Crystal & System & Theory & Remark & Infrared intensity (per cell, summed over both in-plane directions) [km/mol] \\
\hline
α-cristobalite SiO2(101) with 4.9 single silanols per nm² & band of the bend of OH bonded to Si (mixed with the motion of the slab's own bonds; Si-O stretch of OH bonded to Si; 2 modes per cell) at the reacting site before the step O-H* + Ru(EtCp)(dmpd) → O-Ru(EtCp)* + Hdmpd (dmpd = 2,4-dimethylpentadienyl), 1.6 nm² cell & PBEsol & not checked against measurements; rough, from few k-points & 110 \\